## Mn5Ti3Ge2O20 in P2/c
r²SCAN+U results
shear modulus: 130 GPa
Young's modulus: 328 GPa

## Ba2AuBi in Fm-3m
r²SCAN's bands fitted to HSE06's (with spin-orbit coupling) results
band gap of the bands used, in HSE06 with spin-orbit coupling: 0.56 eV

## ScMnPd2 in P4/mmm
phonons alone in PBEsol, with the spins held in order, at 300 K results
remark: relaxed again into space group Pmmm
phonon-limited resistivity at 300 K: 15.58 μΩ cm
phonon-limited mean free path of electrons at 300 K: 9.8 nm

## Pd5Si3 in Amm2, (100) surface
DFT (r2SCAN) results
surface energy: 1.40 J/m²

## VSi(PO4)2 in Pccn
r²SCAN+U results
calculated least direct gap: 2.13 eV

## Lu3Al5O12 in Ia-3d
PBE0 results
volume: 10.5 Å³ per atom

## ordered Mg0.25Zn0.75Te in I-42m
r²SCAN+rVV10 results
lattice thermal conductivity in its best direction at 300 K by the Boltzmann equation in r2SCAN: 12.96 W/(m K)

## NbVO5 in Cc
r²SCAN+U results
shear modulus: 32 GPa
Young's modulus: 78 GPa

## NbTcS4 in Pmma
HSE06+D3 results
formation energy: -1.05 eV per atom

## Ta6AlSn(111) slab in Pm-3
DFT-PBEsol results
surface energy: 2.14 J/m²

## aluminum arsenite in R-3
DFT (r2SCAN) results
density: 3.81 g/cm³
energy above competing phases: -2 meV/atom
cohesive energy: 5.29 eV/atom

## Pb2V3O9 in P-3m1
Meep, on r²SCAN results
wire-grid extinction ratio at 365 nm: 25.1 dB
wire-grid transmittance at 365 nm: 65 %

## Si3C2S2 in P42/nmc
r²SCAN+D4 results
volume: 14.5 Å³ per atom

## chalcopyrite-type zinc silicon phosphide
r²SCAN+rVV10 results
density: 3.44 g/cm³
energy above competing phases: -161 meV/atom
cohesive energy: 3.79 eV/atom
experimental value: density 3.39 g/cm³ (X-ray)

## ordered Hf0.875Zr0.125O2 in P-1
DFT (r2SCAN) results
net magnetic moment: 0.00 μB per atom

## YInTeSe in R3m
DFT (r2SCAN) results
formation energy: -1.33 eV per atom